TaNiSi (R-3m), (10-11)-oriented surface, t_film = 6.6 Å by DFT (PBEsol) -> density of states within about 0.2 eV of the Fermi level 0.924 states/eV per atom
Hf2PtSe4Te2 (Cm), 2D sheet, thickness 1 layer by r²SCAN+D3(BJ) -> formation energy -0.88 eV/atom
LaBi3 (I4/mmm), (100)-oriented surface, t_film = 9.4 Å by hybrid DFT (HSE06) -> density of states within about 0.2 eV of the Fermi level 0.479 states/eV per atom
ScAlGe (Cmcm), (100) surface, 9.8 Å film by DFT (PBEsol) -> surface energy 1.38 J/m2
BaMgAsH (P4/nmm) by PET-OMat-S (machine-learned potential) -> shear modulus (Hill average) 24.30 GPa, Young's modulus (Hill average) 59.69 GPa, elastic constant C11 85.61 GPa, elastic constant C12 15.25 GPa, elastic constant C13 24.38 GPa, elastic constant C33 42.83 GPa
yttrium tetraboride (P4/mbm), Y-site Cd, substituted fraction x = 1/8 by hybrid DFT (HSE06) -> substitution energy 5.06 eV
AgGa2S3I (Cm), S-site N (next to 2 Ag and 2 Ga), substituted fraction x = 1/15 by DFT (LDA) -> theoretical widest gap near the Fermi level 0.653 eV, theoretical gap between filled and empty levels 0.000 eV
LaCo2B2 (I4/mmm), neutral O at an interstitial site, supercell of 25 atoms by DFT (r2SCAN) -> largest shift of a host atom 0.299 Å
MoSTe (Pmmn), 2D sheet, thickness 1 layer by MACE-MPA-0+D3(BJ) (machine-learned potential) -> cleavage energy 0.55 J/m2
BaNi2Al9 (P6/mmm), Ni-site Zn, substituted fraction x = 1/4 by DFT (PBEsol) -> substitution energy 2.75 eV
PdCuAl2 (P4/mmm), Cu-site Pt, substituted fraction x = 1/8 by DFT (PBEsol) (remark: doubtful) -> substitution energy -1.60 eV
CsRbLi2Br4 (Amm2), Br-site S (site 2 of 3), substituted fraction x = 1/16 by DFT (PBEsol) -> net spin moment of the cell 1 μB, largest spin moment on one atom 0.636 μB
AgZn4 (I4/m), (110)-oriented surface, t_film = 4.3 Å by DFT (PBEsol) -> work function 4.27 eV
NiAs-type PtSn (P63/mmc) by DFT (PBEsol) -> density of states within about 0.4 eV of the Fermi level 0.341 states/eV per atom
La2ScAg (P4mm) by hybrid DFT (HSE06) -> density of states within about 0.4 eV of the Fermi level 1.112 states/eV per atom
IrCo4Cu3Al8 (Pmm2), Cu-site Li (next to 8 Al, 5 Cu and 1 Ir), substituted fraction x = 1/6 by DFT (LDA) -> density of states within about 0.4 eV of the Fermi level 0.414 states/eV per atom, net spin moment of the cell 0.044 μB, largest spin moment on one atom 0.013 μB
Y2Pd2Au (P4/mbm), (100)-oriented surface, t_film = 3.7 Å by rMS-RPBEl -> work function 3.50 eV
Al2AsSb (Pm), neutral Al vacancy (site 3 of 6), 24-atom cell, from the pure elements by DFT (r2SCAN) (remark: doubtful) -> formation energy 2.81 eV
GeS2 (P42/nmc), Li substituting for Ge, 1 in 8 by rev-vdW-DF2 -> theoretical widest gap near the Fermi level 0.864 eV, theoretical gap between filled and empty levels 0.000 eV [lab value: undoped GeS2 (phase not stated): band gap 3.4 eV]
CoCuSn2 (P-6m2), (11-20)-oriented surface, t_film = 6.0 Å by HSE12s -> density of states within about 0.2 eV of the Fermi level 0.425 states/eV per atom, spin polarisation near the Fermi level 11.37 %, largest spin moment on one atom 1.986 μB
ZrTi2TaN4 (P2/m), Ta-site vanadium, substituted fraction x = 1/4 by hybrid DFT (HSE06) -> substitution energy -1.00 eV
NaScP2S6 (Fdd2), Sc-site Zr, substituted fraction x = 1/4 by DFT (r2SCAN) -> substitution energy 1.62 eV
Pt3In (P63/mmc), (0001)-oriented surface, t_film = 6.9 Å by DFT (r2SCAN) -> surface energy 1.43 J/m2
NaBC (P-6m2), B-site Ge, substituted fraction x = 1/12 by DFT (r2SCAN) -> lattice constant a 2.855 Å, lattice constant c 4.209 Å, mean distance from the doped site to its 3 nearest neighbours 1.876 Å, change in volume per atom 4.599 %